DFT results

Within DD-r2SCANH with spin-orbit coupling, Sr2AgO2Cl (R-3m) is found to have a calculated band gap of 5.42 eV.

Within HSE, ScNiAs (P-62m) is found to have a calculated band gap of 0.00 eV.

Within r²SCAN, ScIr3B4 (P6_3/m) is found to have a calculated band gap of 0.00 eV.

Within DD-r2SCANH, Mg2Al2O5 (P-3m1) is found to have a calculated band gap of 5.74 eV.

LaAcAl6 (P-6m2) was studied in r²SCAN, where its calculated band gap equals 0.00 eV.

Within HSE, ZnIr2S4 (Fd-3m) is found to have a calculated band gap of 2.13 eV.

ψ-Au3In2 was studied in r2SCAN+rVV10, where its calculated band gap equals 0.00 eV.

Within DD-r2SCANH with spin-orbit coupling, Pb2HgO2Cl2 (C2/m) is found to have a calculated band gap of 3.68 eV.

LuPt2Si2 (I4/mmm) was studied in r²SCAN, where its calculated band gap equals 0.00 eV.

Within HSE, AsPSe3 (P21/c) is found to have a calculated band gap of 2.15 eV.

TiS2Cl2 (C2/m) was studied in HSE06+D3, where its calculated band gap equals 1.90 eV.

Within HSE, Cs2Sn2S3 (I2_13) is found to have a calculated band gap of 1.63 eV.